Simulation summary

RPBE run on C at the Σ5 (210)[001] symmetric tilt grain boundary in bcc W, 1.11 solutes per nm² of boundary (remark: the same calculation in r2SCAN missed its lab check) finished: impurity segregation energy at its preferred segregation site, relative to its preferred site in bulk tungsten (negative if bound) = -2.61 eV